| Compound | Case | Theory | Remark | Vertical level above valence band of Si0.75Ge0.25 (charge -2 to -1) [eV] | Mass-weighted displacement ΔQ between the charge states (-1/-2) [amu^½ Å] |
|---|---|---|---|---|---|
| a Ge vacancy near the interface of SiO2 on Si0.75Ge0.25(110) strained to Si | 4.6 Å into the Si0.75Ge0.25 from interface 2, at a site bonded to 4 Si | HSE | one site in one model; one charge is only metastable; a nearby site is lower; a lower state of another sort isn't counted; includes a wider rearrangement of the stack; the carrier is trapped on other atoms nearby; its rebonding leaves an atom further out short of a bond; this method missed its lab check; includes rebonding | 0.56 | 21.2 |